DFT results

OFR2 run on orthorhombic ordered TaW₀.₇₅Mo₀.₂₅ [Pmmm, #47], Hf_Ta defect (next to 4 Mo and 4 W), 1 in 16 (remark: doubtful: it includes the strain energy of another functional's geometry) finished: substitution energy = 0.58 eV